DFT results

r²SCAN+D3(BJ) run on Zr3S2Se4 (P-3m1), neutral Zr-site vacancy (next to 6 Se), supercell size: 36 atoms finished: average outward breathing displacement of the defect's nearest neighbours = -0.066 Å, largest displacement of a host atom = 0.071 Å
GGA-PBEsol run on In3GaS4 (Pm) finished: speed of sound (longitudinal, polycrystalline) = 3.541 km s⁻¹, transverse sound velocity vt of the polycrystalline aggregate = 2.092 km s⁻¹, elastic-constant Debye temperature TD = 245.4 K
GGA-PBE run on BaSrF2Cl2 (Imma), S-for-Cl substitution (9-fold site), 1 out of 8 finished: substitutional energy = 3.25 eV
GGA-PBE run on LaPt2GeSi (Pmm2), (010) surface, 6.5 Å film finished: calculated bandgap energy = 0.00 eV
rev-vdW-DF2 run on NbWS2Te2 (P-6m2), neutral Nb-site vacancy, relative to the pure elements, supercell of 24 atoms finished: E_form = 1.70 eV
GGA-PBEsol run on YSc2InN4(1 0 0) (I4/mmm), film thickness 11.6 Å finished: ionization energy = 3.82 eV
PBE+D3(BJ) run on wurtzite AlP (P63mc), (10-10) surface, 16.7 Å film finished: electron affinity = 3.87 eV
GGA-PBE run on C54-TiSi2, neutral Si-site vacancy, in the titanium-rich limit, using a cell of 36 atoms (remark: doubtful: it includes the strain energy of another functional's geometry) finished: E_form = 1.65 eV
r²SCAN+D3(BJ)-ATM run on Sc3RuC4 (Immm), (100) surface, 8.2 Å film finished: DOS near EF (about ±0.2 eV) = 0.526 states/eV per atom
HSE run on PdPt3S3Te (Pm) finished: calculated largest gap near EF = 0.765 eV, calculated E_LUMO − E_HOMO = 0.765 eV
MACE-MPA-0 (machine-learned potential) run on Sn4SeSO6 (R3m) finished: formation enthalpy = -1.27 eV/atom
r²SCAN run on NbSSe (P6_3mc), two-dimensional crystal, 3-layer slab finished: electronic density of states at the Fermi level N(EF) = 0.958 states/eV per atom